Formula & Space group & Case & Functional & Remark & Result \\
\hline
Ga4NP2Sb & P3m1 & (11-20) surface, 9.5 Å film & r2SCAN+D3(BJ)-ATM & - & surface energy per unit area 0.17 J/m2 \\
chalcopyrite silver aluminium sulfide & I$\bar{4}$2d & substitutional Na on the Al site (Na$_{\mathrm{Al}}$), 1 in 8 & r2SCAN+D3(BJ)-ATM & doubtful: it includes the strain energy of another functional's geometry & substitution energy 3.36 eV \\
Ni$_4$Zr$_3$Sb$_2$As$_2$ & Fmm2 & neutral missing As atom (v$_{\mathrm{As}}$), 33-atom cell & r2SCAN & doubtful & total magnetic moment per cell 0.924 Bohr magnetons \\
YAuCuSi2 & I-4m2 & (100) surface, 12.1 Å film & PET-OMAD-S (machine-learned potential) & - & surface energy per unit area 1.44 J/m2 \\
Ga$_4$AgIr$_3$Sr$_2$ & P$\bar{4}$m2 & neutral missing Ir atom (v$_{\mathrm{Ir}}$) (4-fold site), 30-atom cell & r2SCAN & - & N(E) within ~0.4 eV of E$_F$ 0.486 states/eV per atom \\
Sn$_2$VBaF$_8$(010) surface & P$\bar{1}$ & 11.0 Å film & HSE06 & - & CBM depth below vacuum 2.00 eV \\
Ti$_2$HfSiC$_4$ & P3m1 & substitutional In on the Ti site (In$_{\mathrm{Ti}}$) (site 1 of 2), 1 in 8 & HSE06 & - & substitution energy 4.34 eV \\
PbCdRbCs & Ama2 & - & GW (G0W0@r2SCAN) & - & calculated E$_{gap}$ 0.67 eV \\
CuPd$_6$Fe$_2$ & Fmmm & - & r2SCAN & - & longitudinal wave speed c$_L$ in a polycrystal 4.859 km/s; shear sound speed (polycrystalline) 2.296 km/s; Debye temperature (elastic) 318.3 K \\
KBa2BiO5 & Immm & S substituting for O (next to 1 Bi), 1 in 20 & HSE06 & - & length of lattice vector a 4.296 angstrom; b lattice parameter 6.595 angstrom; length of lattice vector c 12.21 angstrom; avg. dopant–NN distance 2.501 angstrom; relative change in volume per atom 2.932 % \\
VNi7 & Fm-3m & neutral V-on-Ni antisite (next to 12 Ni), 32-atom cell & r2SCAN & - & N(E) within ~0.4 eV of E$_F$ 1.050 states/eV per atom; spin polarization around the Fermi energy -39.73 %; total magnetic moment per cell 4.464 Bohr magnetons; largest atomic spin magnetic moment 0.822 Bohr magnetons \\
Cd$_3$Zn$_3$S$_2$SeTe$_3$ & Cm & - & OFR2 & - & effective mass of electrons 0.11 m0 \\